[r2SCAN+U] Zn2MnTeO6 (space group C2/c, monoclinic): elastic constant (C11) = 206 GPa, elastic constant (C12) = 98.2 GPa, elastic constant (C13) = 102 GPa, elastic constant (C22) = 249 GPa, elastic constant (C23) = 111 GPa, elastic constant (C33) = 255 GPa
[r2SCAN+rVV10] NaAgSbBr6 (space group P312, trigonal): magnetic moment = 0.08 μB per atom